First-principles data

At the hybrid DFT (HSE06) level, the Cu₆TaNbS₈ (1 1 0) surface (P4̄m2) (terminated by half a plane of Cu over 4 S, from the bulk band edges) shows a conduction band minimum below the vacuum level of 2.59 eV. According to DFT (r2SCAN), the FeMo₃S₄ (0 0 1) surface (P1̄) (terminated by Fe over S) has an isotropic surface stress f (tensile positive) of -1.1 N/m. According to r2SCAN with HSE06 band edges, an O vacancy in titanite-type CaGe₂O₅ (C2/c) (Wyckoff position 4e (0, 0.07, 0.25), at the chemical potential limit most favorable to the defect) (remark: further charges may be stable) has an E_form (EF at midgap) of 0.64 eV. According to DFT (r2SCAN), the (10-1) surface of Cs2KRh(CN)6 (P21/c) (ending in N over CN and CN) has a surface energy per unit area of 0.22 J m⁻².